When a coherently strained 2 ML Cu overlayer on W(110) is calculated with r2SCAN+rVV10 (remark: the added element's arrangement is assumed), the E_d − E_F (outermost-layer Cu atoms) is -2.30 eV. We ran r2SCAN+rVV10//rev-vdW-DF2 on cleavage of SiHCl3* into SiCl3* + H* on a CoSi2(111) slab terminated by Si and pre-covered by 3.4 acac per nm² (1.49 nm² cell, acac: acetylacetonate) (remark: the same calculation in rev-vdW-DF2 missed its lab check on clean surfaces' barriers; the layer rearranges into a lower form than its reference; the layer has a lower arrangement that the search missed; counts from the reactant's rearranged layer; the barrier may be too low, as DFT didn't follow the whole path; a lower path may have been missed) and found that its activation energy from the adsorbed reactant is 2.34 eV. We ran r2SCAN+rVV10 on (benzene)(1,3-cyclohexadiene)ruthenium adsorbed on bare θ-TaN(0001), ending in Ta (coverage 1.12 per nm², intact) (remark: the program warned about an electronic state; partly dissociated, with a bond stretched by over 18%; the surface is metastable, as it has a lower form) and found that its net Bader charge of the adsorbate is -3.20 e and its work function change upon adsorption is -1.87 eV. We ran r2SCAN on an O atom (bonded to 3 Ga; 2.63 Å from the defect) at interstitial H (charge -1; as H on metal; nearest metals Ga at 1.5 Å, Zn at 2.1 Å, Ga at 2.7 Å, Zn at 2.9 Å and Ga at 3.1 Å) in non-crystalline Ga-Zn oxide of metal composition Ga:Zn = 1:1 (remark: not checked against measurements; a learned potential made the glass; usually not the lowest form at this charge; without the cell's charged background, about 0.2 eV higher per unit of positive charge; with the core hole its sign may differ) and found that its initial-state O 1s core-level shift (CLS) from the mean O binding energy in the defect-free film is -0.35 eV and its ΔE_B(O 1s, initial state) with respect to the same site in the defect-free cell is -0.67 eV. When P in an interstitial position in Ti2N in #136 (P takes a site of N and pushes that atom out, under 1 bar of P2, if no compound forms) is calculated with r2SCAN+rVV10 on rescaled r2SCAN geometries (remark: not checked against measurements; the lowest interstitial has a host atom off its site, which may take a high barrier to reach; in the undisturbed crystal it would dissolve less, bind to vacancies more strongly and perhaps move faster), the log₁₀ c_eq (dissolved P atoms per host atom, T = 800 °C) is -2.4. We ran LC-ωPBE-D3(BJ)/SMD//B3LYP-D4 with no outer waters on the aqueous conversion of [Cd(C5H7O2)(OH)(H2O)2] (distorted trigonal bipyramidal, singlet, ligand bound by 2 carbonyl O) to [Cd(C5H7O2)(OH)] (trigonal planar, singlet, ligand bound by 2 carbonyl O) (balanced by liquid water; ligand, in any protonation state: acetylacetonate) (remark: not checked against measurements) and found that its standard Gibbs energy change at 25 °C is 7.8 kJ mol⁻¹. We ran HSE06 on r2SCAN geometries on an O atom (bonded to 4 In; 3.95 Å from the defect) at an O vacancy (charge 0; the missing O was bonded to 3 In and 1 Zn; nearest metals Zn at 1.7 Å, In at 2.0 Å, In at 2.2 Å, In at 2.8 Å and Zn at 3.0 Å) in amorphous In-Ga-Zn-O (In:Ga:Zn = 5:1:3) (remark: such values missed their lab check; a learned potential made the glass; it may ionize in a larger cell) and found that its ¹⁷O quadrupole coupling constant (C_Q) is -2.42 MHz. We ran r2SCAN-D4//ωB97X-D3(BJ) on the protolytic elimination of CH4 from W(CH3)5(NH2) + NH3 to form W(CH3)4(NH2)2 in the gas phase (remark: the same calculation in ωB97M-V missed its lab check on activation energies) and found that its Δ‡H at 298 K (singlet PES, referenced to separated reactants) is 44.7 kJ mol⁻¹. We ran HSE06 on a complex of Ga-site B and Be in an interstitial position in wurtzite GaN in #186 (in its lowest form at each charge) (remark: not checked against measurements) and found that its ΔE^f (q = 0, hydrostatic, ΔV/V_0 = -1.5%) is 59 meV, its ΔE^f (q = 0, hydrostatic, ΔV/V_0 = +1.5%) is -64 meV, its E_form(ε_biax = -2%) − E_form(ε_biax = 0), (001) plane, q = 0 is 307 meV, its E_form(ε_biax = +2%) − E_form(ε_biax = 0), (001) plane, q = 0 is -391 meV, its E_form(ε = -1%) − E_form(ε = 0), uniaxial σ ∥ [100], q = 0, lowest-energy orientation is -130 meV and its E_form(ε = +1%) − E_form(ε = 0), uniaxial σ ∥ [100], q = 0, lowest-energy orientation is -158 meV. When a complex of Hf-site Y and H in an interstitial position in polar orthorhombic HfO2 in #29 (in its lowest form at each charge) is calculated with DD-r2SCAN (remark: not checked against measurements), the relaxation volume for q = +1, E_F at the VBM is 8.8 Å^3 and the relaxation volume of the defect with charge +1, electron chemical potential at the CBM is 10.6 Å^3. When the etch step (*O)2SiF2 + HF(g) + NH3(g) → (*O)SiF3 + *OH + NH3(g) (HF breaking the Si-O back bond, with NH3 as the proton's relay; once the site has reacted with 1 HF) on amorphous SiO2 with 4.1 OH per nm² (at a site where one Si atom starts bonded to F at 1.57, F at 1.57, O at 1.61, O at 1.61 Å, 1.45 nm² cell) is calculated with ωB97M-V//r2SCAN+rVV10 (remark: not checked against measurements; a proton is already shared or passed in the adsorbed state; one patch of a glass that a learned potential made; one site of one small amorphous model; the surface is metastable, as it has a lower form), the total adsorption energy of both molecules before reaction, negative if bound is -1.44 eV. We ran r2SCAN+rVV10 + harmonic transition-state theory on rescaled r2SCAN geometries and vibrations on O diffusing interstitially in Ti2AlN in #194 (in the fastest direction, within the (001) plane) (remark: not checked against measurements; one saddle of the network is mostly a move of host atoms, with an assumed prefactor) and found that its base-10 logarithm of the diffusivity D (m²/s) at 100 °C is -28.9, its base-10 logarithm of the diffusivity D (m²/s) at 400 °C is -18.6, its base-10 logarithm of the diffusivity D (m²/s) at 800 °C is -13.8, its activation energy for diffusion from the Arrhenius slope at 400 °C is 1.72 eV and its log10 D_0 (D_0 in m²/s, T = 400 °C) is -5.8. When amorphous-phase Co35W65 (melt-quenched, begun with parallel moments, atoms at rest, two spin channels in parallel) is calculated with LDA + Kubo-Greenwood on PBEsol geometries (remark: the same calculation in PBEsol missed its lab check on glasses; spin mixing could raise it; not fully relaxed; a learned potential made the glass), the residual (temperature-independent) part of the resistivity is 119 micro-ohm cm. We ran DD-PBE0 on HSE06 geometries on a complex of Ti-site Mg and H in an interstitial position in anatase TiO2 in #141 (charge 0, spin 1/2, about Cs symmetry, nucleus: O with 2 Ti at 2.06 Å and 1 Mg at 2.18 Å, with the most spin) (remark: this charge is never the stable one) and found that its ¹⁷O Fermi contact term is -41.8 MHz, its ¹⁷O anisotropic hfi parameter (A∥ − a)/2 is -126 MHz, its ¹⁷O C_Q is -14.2 MHz and its spin-up minus spin-down electron count in the atom's Voronoi cell is 0.860 electrons. When atomic N adsorbed on hydroxylated MgO(111), with 13.1 bridging OH per nm² (coverage 1.09 per nm², reacted: NH (with H from the surface, on O)) is calculated with ωB97M-V//r2SCAN+rVV10 (remark: not checked against measurements; other products may be lower), the energy of reactive adsorption from the gas phase, negative for exothermic adsorption is -2.03 eV. When rutile-type TiO2 with 1 Gd on the Ti sublattice and 1 F on the O sublattice per 16-formula-unit cell (lowest arrangement found, stress-free, space group Cm, the ideal rutile cell's axes a ≤ b, single domain at 0 K and fixed strain) is calculated with LDA (remark: the same calculation in r2SCAN+rVV10 missed its lab check; the rutile cell can't hold a distortion that may lower it; the cell is polar, so this may be a frozen ferroelectric's response; undoped rutile TiO2 comes out much too soft), the c-axis relative permittivity between −1 and +1 MV/cm is 218, the induced polarisation along the c axis at 1 MV/cm is 19.19 μC/cm² and the energy storage density at 1 MV/cm along c is 9.31 J/cm³.